Simulation summary

Formula, System, Functional, Remark, Result
gas-phase reaction SiCl(CH3)3 + Si(NH2)4 → Si(CH3)3(NH2) + SiCl(NH2)3, second reactant: a molecular model of an amino group; surface modeled: silicon nitride, transition-state theory with Eckart tunneling on ωB97M-V//ωB97X-D3(BJ), not checked against measurements, high-pressure-limit log₁₀(reaction efficiency per collision) at 100 °C -16.3; high-pressure-limit log₁₀(reaction efficiency per collision) at 200 °C -14.2; high-pressure-limit log₁₀(reaction efficiency per collision) at 300 °C -12.8; high-pressure-limit log₁₀(reaction efficiency per collision) at 400 °C -11.8
clean Mo(110), "reaction MoCl5 → MoCl4* + Cl* at a full inhibitor layer of pyridine (bound by pyridine → C5H4N* + ½ H2; 4.6 per nm²), less one molecule per cell,, 1.54 nm² surface unit cell, gas-phase pressure of 10 Pa", transition-state theory on optB88-vdW//r2SCAN+rVV10, not checked against measurements; an upper limit; with estimated vibrations, log10 γ (γ = reaction probability per collision) at 400 °C -0.1
the gas-phase silylation AlH(CH3)2 + SiH2Cl2 → Al(SiHCl2)(CH3)2 + H2, -, transition-state theory with Eckart tunneling on ωB97M-V//ωB97X-D3(BJ), not checked against measurements, high-pressure-limit log₁₀(reaction efficiency per collision) at 100 °C -19.9; high-pressure-limit log₁₀(reaction efficiency per collision) at 200 °C -16.9; high-pressure-limit log₁₀(reaction efficiency per collision) at 300 °C -14.9; high-pressure-limit log₁₀(reaction efficiency per collision) at 400 °C -13.5
OH-terminated amorphous SiO2 (4.1 OH nm⁻²), "reaction O-H* + SiMe2(nOct)(NMe2) → O-SiMe2(nOct)* + HNMe2 (SiMe2(nOct)(NMe2) = (dimethylamino)dimethyl(octyl)silane), 2.90 nm² surface unit cell, gas-phase pressure of 10 Pa", transition-state theory on rev-vdW-DF2//r2SCAN+rVV10, this method missed its lab check on sticking probabilities; a lower path may exist; no saddle was found; one patch of a glass that a learned potential made; the slab has a lower form, log10 γ (γ = reaction probability per collision) at 250 °C -4.0
bare TiN(100) surface, "reaction [C4H10O3P]* + Ru(PhEt)(Et-chd) → [C4H10O3P]Ru(PhEt)* + Et-chd (Ru(PhEt)(Et-chd) = (1-ethyl-1,4-cyclohexadiene)(ethylbenzene)ruthenium) at a full inhibitor layer of butylphosphonic acid (bound by BuPO3H2 → PC4H10O3* + ½ H2; 5.6 per nm²), less one molecule per cell,, 1.78 nm² surface unit cell, gas-phase pressure of 10 Pa", transition-state theory on r2SCAN+rVV10, "not checked against measurements; from a constrained structure, not a true saddle; with estimated vibrations", log10 γ (γ = reaction probability per collision) at 250 °C -56.2
clean W(110), "reaction [O]* + Mo(CO)6 → [O]Mo(CO)5* + CO at a full inhibitor layer of CF3COOH (bound by CF3COOH → C2OF3* + O* + ½ H2; 3.4 per nm²), 1.48 nm² surface unit cell, gas-phase pressure of 10 Pa", transition-state theory on r2SCAN+rVV10, not checked against measurements; no saddle was found; the products lie above the transition state; with estimated vibrations, log10 γ (γ = reaction probability per collision) at 250 °C -11.0
abstraction reaction Al(C2H5)3 + CH3 → Al(C2H4)(C2H5)2 + CH4 in the gas phase, -, transition-state theory with Eckart tunneling on ωB97M-V//ωB97X-D3(BJ), -, high-pressure-limit log₁₀(reaction efficiency per collision) at 100 °C -9.2; high-pressure-limit log₁₀(reaction efficiency per collision) at 200 °C -8.3; high-pressure-limit log₁₀(reaction efficiency per collision) at 300 °C -7.5; high-pressure-limit log₁₀(reaction efficiency per collision) at 400 °C -7.0
amorphous WO3 with 4.1 × 10¹⁴ OH/cm² (model of W native oxide), "reaction O-H* + Mo(NtBu)2(NMe2)2 → O-Mo(NtBu)2(NMe2)* + HNMe2 (Mo(NtBu)2(NMe2)2 = bis(tert-butylimido)bis(dimethylamido)molybdenum), 1.46 nm² surface unit cell, gas-phase pressure of 10 Pa", transition-state theory on r2SCAN+rVV10, this method missed its lab check on sticking probabilities; an upper limit; no saddle was found; one patch of a glass that a learned potential made, log10 γ (γ = reaction probability per collision) at 250 °C 0.0
OH-terminated amorphous Ta2O5 (4.7 OH nm⁻²), "reaction O-H* + Ru(EtCp)2 → O-Ru(EtCp)* + EtCpH (Ru(EtCp)2 = bis(ethylcyclopentadienyl)ruthenium) at a full inhibitor layer of acetylacetone (enol) (bound by Hacac + OH* → C5H7O2* + H2O; 3.1 per nm²), 1.27 nm² surface unit cell, gas-phase pressure of 10 Pa", transition-state theory on rev-vdW-DF2//r2SCAN+rVV10, not checked against measurements; no saddle was found; one patch of a glass that a learned potential made; the products lie above the transition state; the slab has a lower form; with estimated vibrations, log10 γ (γ = reaction probability per collision) at 250 °C -17.6
gas-phase protolysis Ir(EtCp)(chd) + HI → Ir(chd)I + EtCpH, "EtCpH: 1-ethylcyclopentadiene, chd: 1,3-cyclohexadiene", transition-state theory with Eckart tunneling on ωB97M-V//ωB97X-D3(BJ), this method missed its lab check on rates, high-pressure-limit log₁₀(reaction efficiency per collision) at 100 °C -16.1; high-pressure-limit log₁₀(reaction efficiency per collision) at 200 °C -13.7; high-pressure-limit log₁₀(reaction efficiency per collision) at 300 °C -12.1; high-pressure-limit log₁₀(reaction efficiency per collision) at 400 °C -11.0
the gas-phase reaction MoO2Br2 + Si(OH)(NH2)3 → MoO2(OSi(NH2)3)Br + HBr, second reactant: a molecular model of a silanol on nitride; surface modeled: silicon nitride, transition-state theory with Eckart tunneling on ωB97M-V//ωB97X-D3(BJ), "not checked against measurements; another of the model's groups binds in the highest saddle, which may lie too low", high-pressure-limit log₁₀(reaction efficiency per collision) at 100 °C -6.6; high-pressure-limit log₁₀(reaction efficiency per collision) at 200 °C -6.9; high-pressure-limit log₁₀(reaction efficiency per collision) at 300 °C -7.0; high-pressure-limit log₁₀(reaction efficiency per collision) at 400 °C -7.1
gas-phase conversion of Al(C2H5)3 to Al(C2H5)2(CH3O) via protonolysis by CH3OH with release of C2H6, -, transition-state theory with Eckart tunneling on ωB97M-V//ωB97X-D3(BJ), "this method missed its lab check on rates; overstated, as the saddle lies below the reactants", high-pressure-limit log₁₀(reaction efficiency per collision) at 100 °C -2.6; high-pressure-limit log₁₀(reaction efficiency per collision) at 200 °C -3.2; high-pressure-limit log₁₀(reaction efficiency per collision) at 300 °C -3.5; high-pressure-limit log₁₀(reaction efficiency per collision) at 400 °C -3.7
gas-phase conversion of NbBr5 to Nb(HCOO)Br4 via protonolysis by HCOOH with release of HBr, -, transition-state theory with Eckart tunneling on ωB97M-V//ωB97X-D3(BJ), this method missed its lab check on rates, high-pressure-limit log₁₀(reaction efficiency per collision) at 100 °C -4.7; high-pressure-limit log₁₀(reaction efficiency per collision) at 200 °C -4.7; high-pressure-limit log₁₀(reaction efficiency per collision) at 300 °C -4.7; high-pressure-limit log₁₀(reaction efficiency per collision) at 400 °C -4.7
the gas-phase ligand exchange Ru(C2H5)Cp(CO)2 + AlCl3 → RuCpCl(CO)2 + Al(C2H5)Cl2, -, transition-state theory with Eckart tunneling on ωB97M-V//ωB97X-D3(BJ), not checked against measurements, high-pressure-limit log₁₀(reaction efficiency per collision) at 100 °C -9.7; high-pressure-limit log₁₀(reaction efficiency per collision) at 200 °C -8.9; high-pressure-limit log₁₀(reaction efficiency per collision) at 300 °C -8.4; high-pressure-limit log₁₀(reaction efficiency per collision) at 400 °C -8.1
gas-phase conversion of SiH2Cl2 to SiHCl2OCH(CH3)2 via protonolysis by CH3CH(CH3)OH with release of H2, -, transition-state theory with Eckart tunneling on ωB97M-V//ωB97X-D3(BJ), this method missed its lab check on rates, high-pressure-limit log₁₀(reaction efficiency per collision) at 100 °C -19.9; high-pressure-limit log₁₀(reaction efficiency per collision) at 200 °C -17.1; high-pressure-limit log₁₀(reaction efficiency per collision) at 300 °C -15.3; high-pressure-limit log₁₀(reaction efficiency per collision) at 400 °C -13.9
gas-phase oxidative addition RhCp(CO) + CH3CH2I → Rh(C2H5)CpI(CO), -, transition-state theory with Eckart tunneling on ωB97M-V//ωB97X-D3(BJ), "this method missed its lab check on rates; overstated, as the saddle lies below the reactants; may be far slower at low pressure; backside and radical paths weren't searched", high-pressure-limit log₁₀(reaction efficiency per collision) at 100 °C -4.3; high-pressure-limit log₁₀(reaction efficiency per collision) at 200 °C -4.7; high-pressure-limit log₁₀(reaction efficiency per collision) at 300 °C -4.9; high-pressure-limit log₁₀(reaction efficiency per collision) at 400 °C -5.0
gas-phase addition of H2O to MoOF4 to form Mo(OH)2F4, -, transition-state theory with Eckart tunneling on ωB97M-V//ωB97X-D3(BJ), not checked against measurements; may be far slower at low pressure, high-pressure-limit log₁₀(reaction efficiency per collision) at 100 °C -19.1; high-pressure-limit log₁₀(reaction efficiency per collision) at 200 °C -16.0; high-pressure-limit log₁₀(reaction efficiency per collision) at 300 °C -13.9; high-pressure-limit log₁₀(reaction efficiency per collision) at 400 °C -12.4
the gas-phase ligand exchange IrF6 + SiH2I2 → IrF5I + SiH2FI, -, transition-state theory with Eckart tunneling on ωB97M-V//ωB97X-D3(BJ), "not checked against measurements; in ωB97M-V at 300 °C it's limited by collisions, so only an upper bound; one step's saddle wasn't found in DFT; overstated, as the saddle lies below the reactants; strong spin-orbit coupling is left out", high-pressure-limit log₁₀(reaction efficiency per collision) at 100 °C 0.0; high-pressure-limit log₁₀(reaction efficiency per collision) at 200 °C 0.0; high-pressure-limit log₁₀(reaction efficiency per collision) at 300 °C 0.0; high-pressure-limit log₁₀(reaction efficiency per collision) at 400 °C 0.0
bare Ru(10-10), "reaction H2 → H* + H*, 0.92 nm² cell, gas at 10 Pa", transition-state theory on rev-vdW-DF2//r2SCAN+rVV10, r2SCAN+rVV10 missed its lab check on barriers; its electronic state is in doubt; no saddle was found; r2SCAN+rVV10's magnetism here may be an artefact, log10 γ (γ = reaction probability per collision) at 250 °C 0.0
the gas-phase reaction Si(CH3)2(N(CH3)2)2 + Si(NH2)4 → Si(CH3)2(NH2)(N(CH3)2) + Si(NH2)3(N(CH3)2), second reactant: a molecular model of an amino group; surface modeled: silicon nitride, transition-state theory with Eckart tunneling on ωB97M-V//ωB97X-D3(BJ), not checked against measurements; one step's saddle wasn't found in DFT, high-pressure-limit log₁₀(reaction efficiency per collision) at 100 °C -23.2; high-pressure-limit log₁₀(reaction efficiency per collision) at 200 °C -19.9; high-pressure-limit log₁₀(reaction efficiency per collision) at 300 °C -17.7; high-pressure-limit log₁₀(reaction efficiency per collision) at 400 °C -16.1
gas-phase conversion of SiH2I2 to SiH2IOCH3 via protonolysis by CH3OH with release of HI, -, transition-state theory with Eckart tunneling on ωB97M-V//ωB97X-D3(BJ), this method missed its lab check on rates; a lower saddle may exist, high-pressure-limit log₁₀(reaction efficiency per collision) at 100 °C -11.9; high-pressure-limit log₁₀(reaction efficiency per collision) at 200 °C -10.5; high-pressure-limit log₁₀(reaction efficiency per collision) at 300 °C -9.6; high-pressure-limit log₁₀(reaction efficiency per collision) at 400 °C -9.0
gas-phase reaction Ru(C2H5)Cp(CO) + Si(CH3)(OSiH3)3 → Ru(Si(OSiH3)3)(C2H5)(CH3)Cp(CO), second reactant: a molecular model of a methyl; surface modeled: a low-k organosilicate, transition-state theory with Eckart tunneling on ωB97M-V//ωB97X-D3(BJ), "not checked against measurements; another of the model's groups binds in the highest saddle, which may lie too low; part of the path wasn't followed, so the barrier may be higher", high-pressure-limit log₁₀(reaction efficiency per collision) at 100 °C -17.4; high-pressure-limit log₁₀(reaction efficiency per collision) at 200 °C -15.3; high-pressure-limit log₁₀(reaction efficiency per collision) at 300 °C -14.0; high-pressure-limit log₁₀(reaction efficiency per collision) at 400 °C -13.0
gas-phase silyl group transfer between MoCl4 and SiH4 producing Mo(SiH3)Cl3 and HCl, -, transition-state theory with Eckart tunneling on ωB97M-V//ωB97X-D3(BJ), not checked against measurements, high-pressure-limit log₁₀(reaction efficiency per collision) at 100 °C -22.8; high-pressure-limit log₁₀(reaction efficiency per collision) at 200 °C -18.6; high-pressure-limit log₁₀(reaction efficiency per collision) at 300 °C -15.9; high-pressure-limit log₁₀(reaction efficiency per collision) at 400 °C -13.9
gas-phase insertion Pt(CH3)3Cp + SiH2 → Pt(SiH2CH3)(CH3)2Cp, -, transition-state theory with Eckart tunneling on ωB97M-V//ωB97X-D3(BJ), this method missed its lab check on rates; may be far slower at low pressure, high-pressure-limit log₁₀(reaction efficiency per collision) at 100 °C -8.0; high-pressure-limit log₁₀(reaction efficiency per collision) at 200 °C -7.5; high-pressure-limit log₁₀(reaction efficiency per collision) at 300 °C -7.2; high-pressure-limit log₁₀(reaction efficiency per collision) at 400 °C -6.9
gas-phase reaction HfCl4 + SiF(OSiH3)3 → HfCl3F + SiCl(OSiH3)3, second reactant: a molecular model of a fluoride; surface modeled: silica, transition-state theory with Eckart tunneling on ωB97M-V//ωB97X-D3(BJ), "not checked against measurements; another of the model's groups binds in the highest saddle, which may lie too low", high-pressure-limit log₁₀(reaction efficiency per collision) at 100 °C -12.3; high-pressure-limit log₁₀(reaction efficiency per collision) at 200 °C -11.1; high-pressure-limit log₁₀(reaction efficiency per collision) at 300 °C -10.4; high-pressure-limit log₁₀(reaction efficiency per collision) at 400 °C -9.8
the gas-phase abstraction Cu(dmap)2 + H → Cu(CH3N(CH3)CHCH(CH3)O)(dmap) + H2, dmap: 1-dimethylamino-2-propoxide, transition-state theory with Eckart tunneling on ωB97M-V//ωB97X-D3(BJ), not checked against measurements, high-pressure-limit log₁₀(reaction efficiency per collision) at 100 °C -6.0; high-pressure-limit log₁₀(reaction efficiency per collision) at 200 °C -5.2; high-pressure-limit log₁₀(reaction efficiency per collision) at 300 °C -4.7; high-pressure-limit log₁₀(reaction efficiency per collision) at 400 °C -4.3
"monoclinic ZrO2(-111), hydroxylated (4.5 bridging OH per nm²)", "reaction [C4H9S]* + Hf(NMe2)4 → NMe2* + [C4H9S]Hf(NMe2)3 (Hf(NMe2)4 = tetrakis(dimethylamido)hafnium) at a full inhibitor layer of butanethiol (bound by BuSH + OH* → C4H9S* + H2O; 3.0 per nm²), 1.33 nm² surface unit cell, gas-phase pressure of 10 Pa", transition-state theory on optB88-vdW//r2SCAN+rVV10, not checked against measurements; no saddle was found; the products lie above the transition state; with estimated vibrations, log10 γ (γ = reaction probability per collision) at 250 °C -8.3
the gas-phase oxidative addition PtCl2(CO)2 + H2O → PtH(OH)Cl2(CO)2, -, transition-state theory with Eckart tunneling on ωB97M-V//ωB97X-D3(BJ), this method missed its lab check on rates; may be far slower at low pressure, high-pressure-limit log₁₀(reaction efficiency per collision) at 100 °C -41.5; high-pressure-limit log₁₀(reaction efficiency per collision) at 200 °C -33.7; high-pressure-limit log₁₀(reaction efficiency per collision) at 300 °C -28.6; high-pressure-limit log₁₀(reaction efficiency per collision) at 400 °C -24.9
gas-phase reaction SiCl(CH3)3 + Si(OH)(NH2)3 → Si(CH3)3(OSi(NH2)3) + HCl, second reactant: a molecular model of a silanol on nitride; surface modeled: silicon nitride, transition-state theory with Eckart tunneling on ωB97M-V//ωB97X-D3(BJ), not checked against measurements, high-pressure-limit log₁₀(reaction efficiency per collision) at 100 °C -18.8; high-pressure-limit log₁₀(reaction efficiency per collision) at 200 °C -16.2; high-pressure-limit log₁₀(reaction efficiency per collision) at 300 °C -14.6; high-pressure-limit log₁₀(reaction efficiency per collision) at 400 °C -13.4
a-MoO3 with 4.1 OH/nm² (Mo native oxide model), "reaction [C4H9O3P]H* + HfCl4 → [C4H9O3P]HfCl3* + HCl at a full inhibitor layer of butylphosphonic acid (bound by BuPO3H2 + OH* → PC4H10O3* + H2O; 3.4 per nm²), 1.46 nm² surface unit cell, gas-phase pressure of 10 Pa", transition-state theory on rev-vdW-DF2//r2SCAN+rVV10, "not checked against measurements; from a constrained structure, not a true saddle; one patch of a glass that a learned potential made; with estimated vibrations", log10 γ (γ = reaction probability per collision) at 250 °C 0.0
the gas-phase protolysis MoO2I2 + CH3OH → MoO2(CH3O)I + HI, -, transition-state theory with Eckart tunneling on ωB97M-V//ωB97X-D3(BJ), this method missed its lab check on rates, high-pressure-limit log₁₀(reaction efficiency per collision) at 100 °C -10.7; high-pressure-limit log₁₀(reaction efficiency per collision) at 200 °C -9.5; high-pressure-limit log₁₀(reaction efficiency per collision) at 300 °C -8.7; high-pressure-limit log₁₀(reaction efficiency per collision) at 400 °C -8.1
OH-terminated amorphous Al2O3 (7.2 OH nm⁻²), "reaction [C3H4F3S]* + MoCl5 → Cl* + [C3H4F3S]MoCl4 at a full inhibitor layer of CF3C2H4SH (bound by CF3C2H4SH + OH* → C3H4SF3* + H2O; 2.7 per nm²), 1.11 nm² surface unit cell, gas-phase pressure of 10 Pa", transition-state theory on HSE06-D3(BJ)//r2SCAN+rVV10, not checked against measurements; no saddle was found; one patch of a glass that a learned potential made; the products lie above the transition state; the slab has a lower form; with estimated vibrations, log10 γ (γ = reaction probability per collision) at 400 °C 0.0